{"compound": "CH2CC* on Ir(100)", "method": "rev-vdW-DF2", "remark": "this method missed its lab check", "formation energy referenced to gas-phase CH4 and H2 [eV]": 2.51}
{"compound": "AlH(CH3) adsorbed on the Al/Ni-terminated (110) surface of NiAl at an acetylacetonate precoverage of 2.4 nm⁻²", "system": "1.64 nm² cell, acac: acetylacetonate", "method": "optB88-vdW//rev-vdW-DF2", "remark": "the same calculation in rev-vdW-DF2 missed its lab check on clean surfaces", "formation energy with respect to solid Al and gas-phase CH4 [eV]": -1.05}
{"compound": "Al(CH3CH(CH2)CH3)F adsorbed on Al-terminated D023-ZrAl3(110)", "method": "RPBE//rev-vdW-DF2", "remark": "the same calculation in rev-vdW-DF2 missed its lab check", "formation energy taking Al(s), CH4(g), HF(g) and H2(g) as the reference states [eV]": 1.20}
{"compound": "H* on Rh(211) in the presence of 2.2 adsorbed MeCp per nm²", "system": "1.78 nm² cell", "method": "RPBE//rev-vdW-DF2", "remark": "the same calculation in rev-vdW-DF2 missed its lab check on clean surfaces", "formation energy E_f with respect to gaseous H2 [eV]": -0.32}
{"compound": "C interstitial near the interface of SiO2 on the (0001) and (000-1) faces of 4H-SiC, model 3", "system": "5.0 Å into the amorphous SiO2 from interface 2, the C face, (000-1), of 4H-SiC against SiO2, bonded to 1 O + 1 Si at charge +2, bonded to 1 O + 2 Si at charge -2, Fermi level at the VBM of 4H-SiC, against graphite", "method": "HISS", "remark": "one site in one model; includes a wider rearrangement of the stack; not converged with the cell's size; not checked against measurements", "formation energy for a defect charge of +2 [eV]": 3.43}
{"compound": "atomic Si adsorbed on Al/Cu-terminated η2-CuAl(001) (axes b < c < a)", "method": "optB88-vdW//rev-vdW-DF2", "remark": "the same calculation in rev-vdW-DF2 missed its lab check", "formation energy referenced to gas-phase SiH4 and H2 [eV]": -0.40}
{"compound": "nitrogen adatom on the Ru(0001) surface precovered with 1.3 hfac per nm²", "system": "1.59 nm² cell, hfac: hexafluoroacetylacetonate", "method": "RPBE//rev-vdW-DF2", "remark": "the same calculation in rev-vdW-DF2 missed its lab check on clean surfaces", "formation energy referenced to gas-phase NH3 and H2 [eV]": 0.00}